First-principles data

According to r2SCAN meta-GGA, tetragonal Sc4MgPd3 (P4/mmm) has a mean atoms-in-molecules (AIM) charge on Sc of 1.48 e, a mean atoms-in-molecules (AIM) charge on Mg of 1.08 e and a mean atoms-in-molecules (AIM) charge on Pd of -2.34 e. According to r2SCAN meta-GGA, SrCo6Ga12 (R-3m) has a mean atoms-in-molecules (AIM) charge on Sr of 1.42 e, a mean atoms-in-molecules (AIM) charge on Co of -0.47 e and a mean atoms-in-molecules (AIM) charge on Ga of 0.12 e. At the r2SCAN meta-GGA level, triclinic BaAg2GaF8 (P-1) shows a mean atoms-in-molecules (AIM) charge on Ag of 1.05 e, a mean atoms-in-molecules (AIM) charge on Ba of 1.74 e, a mean atoms-in-molecules (AIM) charge on Ga of 2.19 e and a mean atoms-in-molecules (AIM) charge on F of -0.75 e. At the r2SCAN+rVV10 level, tetragonal Fr2AgCl4 (P4/mmm) shows a mean atoms-in-molecules (AIM) charge on Fr of 0.88 e, a mean atoms-in-molecules (AIM) charge on Ag of 0.77 e and a mean atoms-in-molecules (AIM) charge on Cl of -0.63 e. According to r2SCAN+rVV10, triclinic C24H30N6O6S2 (P-1) has a mean atoms-in-molecules (AIM) charge on C of 0.11 e, a mean atoms-in-molecules (AIM) charge on H of 0.23 e, a mean atoms-in-molecules (AIM) charge on O of -1.41 e, a mean atoms-in-molecules (AIM) charge on N of -1.33 e and a mean atoms-in-molecules (AIM) charge on S of 3.38 e. At the r2SCAN+rVV10 level, KLi2CeSb2 (P-3m1) shows a mean atoms-in-molecules (AIM) charge on K of 0.74 e, a mean atoms-in-molecules (AIM) charge on Li of 0.85 e, a mean atoms-in-molecules (AIM) charge on Ce of 1.54 e and a mean atoms-in-molecules (AIM) charge on Sb of -2.00 e. At the r2SCAN meta-GGA level, orthorhombic K3Na4Si3(BF4)F18 (Imm2) shows a mean atoms-in-molecules (AIM) charge on K of 0.92 e, a mean atoms-in-molecules (AIM) charge on Na of 0.92 e, a mean atoms-in-molecules (AIM) charge on Si of 3.41 e, a mean atoms-in-molecules (AIM) charge on B of 2.52 e and a mean atoms-in-molecules (AIM) charge on F of -0.87 e. At the r2SCAN meta-GGA level, rhombohedral Cu3Ag (R-3m) shows a mean atoms-in-molecules (AIM) charge on Cu of 0.02 e and a mean atoms-in-molecules (AIM) charge on Ag of -0.06 e. At the r2SCAN+rVV10 level, orthorhombic Sm2USe5 (Pnma) shows a mean atoms-in-molecules (AIM) charge on Sm of 1.87 e, a mean atoms-in-molecules (AIM) charge on U of 1.97 e and a mean atoms-in-molecules (AIM) charge on Se of -1.14 e. At the r2SCAN meta-GGA level, CuMn4GaSe8 (F-43m) shows a mean atoms-in-molecules (AIM) charge on Cu of 0.49 e, a mean atoms-in-molecules (AIM) charge on Mn of 1.20 e, a mean atoms-in-molecules (AIM) charge on Ga of 1.08 e and a mean atoms-in-molecules (AIM) charge on Se of -0.79 e. At the r2SCAN meta-GGA level, tetragonal V4Ru5Ga (P4/mmm) shows a mean atoms-in-molecules (AIM) charge on V of 1.14 e, a mean atoms-in-molecules (AIM) charge on Ru of -1.00 e and a mean atoms-in-molecules (AIM) charge on Ga of 0.43 e. At the r2SCAN meta-GGA level, YMn2Al10 (Cmcm) shows a mean atoms-in-molecules (AIM) charge on Y of 1.57 e, a mean atoms-in-molecules (AIM) charge on Mn of -2.06 e and a mean atoms-in-molecules (AIM) charge on Al of 0.26 e. According to r2SCAN meta-GGA, tetragonal IrPd3Pt12 (P4/mmm) has a mean atoms-in-molecules (AIM) charge on Ir of 0.19 e, a mean atoms-in-molecules (AIM) charge on Pd of 0.17 e and a mean atoms-in-molecules (AIM) charge on Pt of -0.06 e. At the r2SCAN meta-GGA level, tetragonal BaScMg2 (P4/mmm) shows a mean atoms-in-molecules (AIM) charge on Ba of 0.79 e, a mean atoms-in-molecules (AIM) charge on Sc of 0.72 e and a mean atoms-in-molecules (AIM) charge on Mg of -0.76 e. At the r2SCAN meta-GGA level, orthorhombic VIr5 (Cmmm) shows a mean atoms-in-molecules (AIM) charge on V of 1.41 e and a mean atoms-in-molecules (AIM) charge on Ir of -0.28 e. At the r2SCAN meta-GGA level, orthorhombic PbYbCuSe3 (Cmcm) shows a mean atoms-in-molecules (AIM) charge on Pb of 1.06 e, a mean atoms-in-molecules (AIM) charge on Yb of 1.70 e, a mean atoms-in-molecules (AIM) charge on Cu of 0.34 e and a mean atoms-in-molecules (AIM) charge on Se of -1.03 e. According to r2SCAN meta-GGA, tetragonal Nb2CrFe (P4/mmm) has a mean atoms-in-molecules (AIM) charge on Nb of 0.56 e, a mean atoms-in-molecules (AIM) charge on Cr of -0.31 e and a mean atoms-in-molecules (AIM) charge on Fe of -0.82 e. At the r2SCAN+rVV10 level, C18H20CuN6O14 (P-1) shows a mean atoms-in-molecules (AIM) charge on Cu of 1.28 e, a mean atoms-in-molecules (AIM) charge on C of 0.42 e, a mean atoms-in-molecules (AIM) charge on O of -0.81 e, a mean atoms-in-molecules (AIM) charge on N of -0.16 e and a mean atoms-in-molecules (AIM) charge on H of 0.17 e. At the r2SCAN meta-GGA level, triclinic Zn7(SO4)2(OH)10 (P-1) shows a mean atoms-in-molecules (AIM) charge on Zn of 1.39 e, a mean atoms-in-molecules (AIM) charge on H of 0.62 e, a mean atoms-in-molecules (AIM) charge on S of 4.04 e and a mean atoms-in-molecules (AIM) charge on O of -1.33 e. At the r2SCAN+U level, triclinic AlW3O8 (P-1) shows a mean atoms-in-molecules (AIM) charge on Al of 2.60 e, a mean atoms-in-molecules (AIM) charge on W of 2.62 e and a mean atoms-in-molecules (AIM) charge on O of -1.31 e. According to r2SCAN meta-GGA, monoclinic Ca3Ni2Sn3 (C2/m) has a mean atoms-in-molecules (AIM) charge on Ca of 1.35 e, a mean atoms-in-molecules (AIM) charge on Ni of -0.73 e and a mean atoms-in-molecules (AIM) charge on Sn of -0.87 e. According to r2SCAN meta-GGA, orthorhombic Ta2WAu (Cmmm) has a mean atoms-in-molecules (AIM) charge on Ta of 0.62 e, a mean atoms-in-molecules (AIM) charge on W of -0.39 e and a mean atoms-in-molecules (AIM) charge on Au of -0.86 e. At the r2SCAN meta-GGA level, rhombohedral Zr2Ni17 (R-3m) shows a mean atoms-in-molecules (AIM) charge on Zr of 1.81 e and a mean atoms-in-molecules (AIM) charge on Ni of -0.21 e. According to r2SCAN meta-GGA, cubic CuRh5Se8 (F-43m) has a mean atoms-in-molecules (AIM) charge on Cu of 0.45 e, a mean atoms-in-molecules (AIM) charge on Rh of 0.30 e and a mean atoms-in-molecules (AIM) charge on Se of -0.24 e.